[revPBE] VTaB₄ (Immm, #71) (remark: doubtful: it includes the strain energy of another functional's geometry): mixing energy relative to TaB₂ and VB₂ in the P6/mmm structure = 7.368 meV per atom